Calculated properties

Calculations on ZnSnSe2 (P3m1) (under 6 GPa pressure) with LC-ωPBE yield a calculated band-gap energy of 4.0 eV. With r2SCAN, we obtain for Co2NiGa3 (P4/mmm) (-1.5% biaxial strain in the (001) plane) a lattice parameter a of 2.736 Å, a lattice parameter c of 9.309 Å, a ρ_calc of 9.194 g/cm³, a nearest-neighbor distance averaged over all atoms of 2.472 Å, a minimum distance from Ga to its nearest neighbors of 2.463 Å and a maximum first-shell Ga–neighbour separation r_max of 3.203 Å. With CAM-B3LYP, we obtain for VMgO3 (Cmcm) ((100) in-plane biaxial strain of +2.4%) a calculated band-gap energy of 7.5 eV. With SevenNet-l3i5 (machine-learned potential), we obtain for a two-dimensional structure of TiSSe (+2% in-plane uniaxial strain perpendicular to the shortest lattice vector) (remark: without LO-TO splitting) a top zone-centre optical mode of 349 cm-1. Calculations on Co3Ga (Fm-3m) with r2SCAN yield an enthalpy of formation of -0.1 eV per atom. Calculations on AuNiAg2 (P4/mmm) (under 1.5 GPa pressure) with TPSS (remark: doubtful: the average over energy may be far from the value at the Fermi level itself, and can even change the other way) yield a D(E) averaged from about 0.2 eV below to about 0.2 eV above EF of 0.632 states/eV per atom. With HSE06, we obtain for ordered LiGaSe1.5Te0.5 (C2) (lattice fixed to that of Li2Ga2S3Te) a calculated Eg^dir of 3.137 eV. Calculations on ordered Mo0.75W0.25O3 (Cm) with rev-vdW-DF2 yield a V/N of 13 A^3/atom. With r2SCAN, we obtain for In2PdPtLa (P4/nmm) (shear strain of +2.25% between the [110] and [001] directions) (remark: doubtful: it relaxed to a cell whose proportions differ from the given one's by over 8%) a D(E) averaged from about 0.2 eV below to about 0.2 eV above EF of 0.683 states/eV per atom, an elastic strain energy of -0.505 meV atom⁻¹ and a shear stress of 0.081 GPa. With mBEEF, we obtain for C15 Cr2Nb (Fd-3m) a D(E) averaged from about 0.2 eV below to about 0.2 eV above EF of 1.075 states/eV per atom. Calculations on C14H14N4O4 (P-1) (under 2 GPa pressure) with r2SCAN+D3(BJ) yield a maximum first-shell O–neighbour separation r_max of 1.223 Å and a volumetric change of -9.794 %. With r2SCAN, we obtain for Ni5Pt3Ge3Si5 (Cm) an enthalpy of formation of -0.5 eV per atom. Calculations on CoMn4Hf5 (P4/mmm) (lattice fixed to that of Hf5Ru4Co) with r2SCAN yield a D(E) averaged from about 0.2 eV below to about 0.2 eV above EF of 1.155 states/eV per atom, a spin polarization P close to the Fermi level of -51.96 % and a maximum local spin moment of 2.964 Bohr magnetons. With HSEsol, we obtain for Fe2MnSiGe (Pmma) (remark: doubtful: it includes the strain energy of another functional's geometry) an energy relative to the P2/m ordering of 7.692 meV atom⁻¹. With r2SCAN, we obtain for Cs2TaOBr5 (I4mm) a directionally averaged hole effective mass (harmonic mean) of 1.314 m_e. Calculations on SnAu3 (Fm-3m) with SCAN yield a D(E) averaged from about 0.2 eV below to about 0.2 eV above EF of 0.214 states/eV per atom.